Computed values

We ran rVV10 on GaInTe₃ (space group No. 11) and found that its energy of formation is -0.19 eV/atom.
We ran HSE06+D3(BJ) on S₂Se₂SnW (space group No. 187) and found that its energy of formation is -0.36 eV/atom.
When NaSr2InI4Br2 (space group P1) is calculated with GAM (remark: doubtful: it includes the strain energy of another functional's geometry), the energy of formation is -1.48 eV/atom.
When Cs2Ag3H5 (space group C2/m) is calculated with PBEsol, the energy of formation is 0.02 eV/atom.
When CaInGe (space group P63/mmc) is calculated with r2SCAN, the energy of formation is -0.38 eV/atom.
We ran HSE06 on MoPt₂Ru₄Ta (space group No. 139) and found that its energy of formation is -0.42 eV/atom.
When Al₄FeRu₃ (space group No. 123) is calculated with LDA (remark: doubtful: it includes the strain energy of another functional's geometry), the energy of formation is -0.53 eV/atom.
We ran MS2 on BeBr₅CsMg (space group No. 1) (remark: doubtful: it includes the strain energy of another functional's geometry) and found that its energy of formation is -1.56 eV/atom.
We ran r2SCAN+D3(BJ)-ATM on ordered MgGe₀.₅Si₀.₅N₂ (space group No. 82) and found that its energy of formation is -1.07 eV/atom.
When In₄La₃S₁₂Y (space group No. 6) is calculated with r2SCAN+SOC, the energy of formation is -1.63 eV/atom.
When ordered GaSb₀.₇₅P₀.₂₅ (space group No. 215) is calculated with HSE06, the energy of formation is -0.27 eV/atom.
When CaScZnGa (space group F-43m) is calculated with r2SCAN, the energy of formation is -0.41 eV/atom.
We ran PBEsol on BiF₆Rh (space group No. 148) and found that its energy of formation is -1.95 eV/atom.
We ran PBEsol on ordered Ga₀.₂₅Al₀.₂₅In₀.₅Sb (space group No. 8) and found that its energy of formation is -0.09 eV/atom.
When CaI₄Sn (space group No. 12) is calculated with r2SCAN+rVV10, the energy of formation is -1.46 eV/atom.
When ordered Ta₀.₂₅Nb₀.₇₅As₀.₂₅P₀.₇₅ (space group No. 8) is calculated with HSE06, the energy of formation is -1.08 eV/atom.